DFT results

Formula & Space group & Case & Functional & Remark & Result \\
\hline
a P vacancy with added H near the interface of Al2O3 on In-terminated InP(001) & - & 2.0 Å into the InP from interface 1, the upper cation-terminated (001) face of InP against Al2O3 & r²SCAN & one site in one model; shallow levels aren't counted; the passivant doesn't stay bonded at the defect; includes a wider rearrangement of the stack; its depth differs with its charge & thermodynamically stable charge state for E$_F$ at the InP valence band maximum 2 e; stable charge state at the CBM of InP 0.00 e \\
Al$_4$Sb$_3$As & P$\bar{4}$3m, no. 215 & carbon dopant on an aluminum site (CAl), an ordered alloy & r2SCAN+rVV10 & - & distance between C and its nearest neighbor As in the 0 charge state 2.26 Å; C off-site displacement, q = 0 0.06 Å; distance between C and its nearest neighbor Sb in the -1 charge state 2.29 Å; C off-site displacement, q = -1 0.17 Å \\
In-Ga-Zn oxide (amorphous, 1:2:1 metal atomic ratio) & - & 99 O atoms, defect-free, quenched sample 5 & HSE06 on r2SCAN geometries & such values missed their lab check; a learned potential made the glass & avg. ¹⁷O QCC magnitude (C_Q, all sites) 4.28 MHz; mean abs(C_Q) of ¹⁷O (65 sites, O–metal CN = 3) 5.09 MHz; mean abs(C_Q) of ¹⁷O (33 sites, O–metal CN = 4) 2.64 MHz \\
the reaction WOCl4* → WOCl3* + Cl* on Si-terminated tetragonal WSi2(112) precovered with 3.2 N(CH3)2 per nm² & - & 1.24 nm² cell & RPBE//rev-vdW-DF2 & the layer rearranges into a higher form than its reference, and a lower one may exist; the clean surface was searched harder than the layer; the clean surface's value is doubtful & difference in gas-referenced transition-state energy between the covered and clean surfaces (covered − clean) 1.78 eV \\
In-Ga-Zn oxide (amorphous, 1:3:2 metal atomic ratio) & - & O atom (bonded to 3 Ga; 3.20 Å from the defect) at interstitial H (charge -1; as a hydroxyl; nearest metals Ga at 2.4 Å, Ga at 2.7 Å, Ga at 2.7 Å, Zn at 2.7 Å and Zn at 2.7 Å) & r²SCAN & not checked against measurements; a learned potential made the glass; metals trap two of the electrons, and in HSE06 such forms are almost never as stable as charge +1; includes a lasting rearrangement of the glass; without the cell's charged background, about 0.2 eV higher per unit of positive charge; with the core hole its sign may differ & ΔE$_B$(O 1s, initial state) with respect to the pristine-film O average 0.43 eV; defect-induced initial-state shift in the O 1s binding energy of the same atom -0.58 eV \\
titanium carbide & Fm$\bar{3}$m, no. 225 & hafnium diffusion by exchange with a vacancy, on Ti's site, paired with a vacancy of Ti & PBEsol on r2SCAN geometries & the same calculation in r2SCAN missed its lab check; a lower path may be missing & activation energy of diffusion at a fixed vacancy concentration 6.22 eV \\
Si solute diffusion along the fcc-Al Σ7 (321)/[$\bar{1}$11] symmetric tilt GB & - & - & r²SCAN & this method missed its lab check & ΔE$_{seg}$ (reference: most stable solute site in bulk Al, negative = segregation favored) -0.37 eV \\
molybdenum disilicide & I4/mmm, no. 139 & single additional Al atom, having taken the site of one Si, which it pushed off & r²SCAN & - & Al site moment, m(Al) 0 Bohr magnetons; relaxation volume ΔV$_{rel}$ 20.9 Å^3; minimum Al-Si distance 2.50 Å; minimum Al-Mo distance 2.58 Å \\
Al$_7$BN$_8$ & Cm, no. 8 & carbon dopant on a nitrogen site (CN), an ordered alloy, on the 2a site with 1 B + 3 Al neighbours at a mean 1.83 Å & r²SCAN & - & distance between C and its nearest neighbor N in the +5 charge state 1.17 Å; C off-site displacement, q = +5 2.52 Å \\
α-cristobalite SiO$_2$(101) with a single-silanol surface concentration of 4.9 × 10¹⁴ cm⁻² & - & reaction Ga-O-H* + LaCp3 → Ga-O-La(C5H5)2* + CpH (next cycle's ligand exchange; following O-H* + GaMe3 → O-GaMe2* + CH4 and then O-GaMe2* + H2O → O-GaMe(OH)* + CH4 and then O-GaMe(OH)* + H2O → O-Ga(OH)2* + CH4; the grafted Ga is bonded to one O and one OH of the surface), 1.63 nm² cell & transition-state theory on r2SCAN+rVV10 & this method missed its lab check on barriers; the products lie above the transition state; the reference surface relaxed to a lower form; the starting fragment isn't quite the equation's & log10 of the rate constant (s⁻¹) for reaction from the adsorbed state at 100 °C 7.6; log10 of the rate constant (s⁻¹) for reaction from the adsorbed state at 200 °C 8.6; log10 of the rate constant (s⁻¹) for reaction from the adsorbed state at 300 °C 9.3; log10 of the rate constant (s⁻¹) for reaction from the adsorbed state at 400 °C 9.8 \\
H interstitial within a freestanding 1T-PtS$_2$ monolayer & - & - & HSE & the same atoms are lower as another defect; not checked against measurements & binding energy of the free neutral atom to the sheet (positive if bound) -0.95 eV \\
aluminum nitride & - & oxygen–gallium defect pair (ON–GaAl), charge 0, spin 1/2, about Cs symmetry, nucleus: N with 3 Al at 1.87 to 1.89 Å and 1 Ga at 1.96 Å, 1.96 Å from the atom with the most spin, mean of 2 alike & r2SCAN on HSE06 geometries & this charge is never the stable one; in a test radical the isotropic part was over 25% off the all-electron value & isotropic hyperfine parameter A$_{iso}$ of ¹⁴N 26.1 MHz; axial part b of the ¹⁴N hyperfine interaction (A∥ = a$_{iso}$ + 2b) 2.58 MHz \\
InSb (F-43m) with Be on 6.25% of the In sites (9.0×10²⁰ cm⁻³) & - & periodic array of neutral dopants, at the undoped r2SCAN+rVV10 lattice, no spin-orbit coupling & LAK on r2SCAN geometries & not checked against measurements & distance of E$_F$ below the VB edge (undoped host, equal number of holes, jellium countercharge) 0.303 eV \\
SiH$_3$N(CH$_3$)$_2$* on Si-terminated C54-TiSi$_2$(111) with 8.8 preadsorbed CH$_3$* per nm² & - & 1.36 nm² cell & r2SCAN+rVV10//rev-vdW-DF2 & the same calculation in rev-vdW-DF2 missed its lab check on clean surfaces; the surface itself rearranges; an adsorbed state may be short-lived; it may split as it lands; may include a further rebuilding of the surface & adsorption energy, with more negative values meaning stronger binding -0.35 eV \\
substitutional Nb at the Rh site 4.3 Å below the Al/Rh-terminated RhAl(110) surface & - & - & r2SCAN+rVV10 on rescaled rev-vdW-DF2 geometries & the same calculation in rev-vdW-DF2 missed its lab check on pure metals & substitutional energy of Nb at the Rh site (μ_Nb and μ_Rh from the pure solids) 3.48 eV \\
clean (110) surface of tungsten & - & Cl atom (bonded to Ta) of intact adsorbed TaCl5, coverage 0.88 per nm² & r2SCAN+rVV10 & partly dissociated, with a bond stretched by over 18%; at best metastable, as a reacted form is lower & chlorine–tantalum bond length 2.33 Å; vertical distance above the highest heavy atom of the adsorbate-free surface 4.4 Å \\